Q: What does detailed balance with unit sticking on optB88-vdW//rev-vdW-DF2 give for N2H4 adsorbed on Mo(110) (remark: the same calculation in rev-vdW-DF2 missed its lab check on binding energies)?
A: The log10(k<sub>des</sub>/s⁻¹) at 200 °C is -0.4, the log10(k<sub>des</sub>/s⁻¹) at 300 °C is 2.6 and the log10(k<sub>des</sub>/s⁻¹) at 400 °C is 4.7.